First-principles data

| Crystal | Symmetry | Functional | Computed Eg^dir [eV] |
|---|---|---|---|
| ordered HfI₁.₅Br₁.₅ | Pmmn, no. 59 | hybrid DFT (HSE06) | 1.02 |